First-principles data

* O vacancy near the interface of Al-doped HfO₂/SiO₂ on Si(001), 0.8 Å into the amorphous SiO2 from interface 2, the first interface of SiO2 with HfO2, total charge 0, reaction: Si-Si + a free H atom → Si• + H-Si, or a bridge of H: RPBE (remark: one path at one site in one model; may include a change elsewhere in the stack; the start is hardly a minimum; not checked against measurements) initial-state energy referenced to the neutral site and a free hydrogen atom 0.24 eV